Q: What does LDA give for wurtzite GaN containing 8.33 at.% gadolinium relative to total cations ((0001) film at +2% biaxial strain, one quasi-random Ga44Gd4N48 cell) (remark: not checked against measurements)?
A: The lattice constant a is 3.273 Å and the lattice constant c is 5.114 Å.

Task: estimate the binary-encounter-Bethe (BEB) theory on Hartree-Fock orbitals with an ωB97M-V threshold result for gaseous Si(SiH3)F (name: fluoro(silyl)silicon) (remark: not checked against measurements).
Answer: peak total electron-impact ionization cross section 8.61 Å² and electron energy at the peak of the ionization cross section 64 eV

Task: estimate the r²SCAN result for an O atom (bonded to 1 In and 3 Zn at 1.97 to 2.19 Å) in amorphous In-Ga-Zn oxide (In:Ga:Zn = 5:1:6) (defect-free, quenched sample 2) (remark: such values missed their lab check; a learned potential made the glass).
Answer: quadrupole coupling C_Q of ¹⁷O 2.81 MHz and field-gradient asymmetry η 0.71

Task: estimate the ωB97M-V//r2SCAN+rVV10 result for the reaction Al* + 3 F* + 3 Zn(C2H5)2(g) → Al vacancy + Al(C2H5)3(g) + 3 ZnF(C2H5)(g) at a top Al atom (originally bonded to 3 O and 3 F) on fluorinated (0001)-oriented alpha-phase Al₂O₃, fluorine areal density 15.3×10¹⁴ cm⁻² (1.37 nm² cell) (remark: r2SCAN+rVV10 missed its lab check on which materials etch).
Answer: overall reaction energy per atom removed 6.96 eV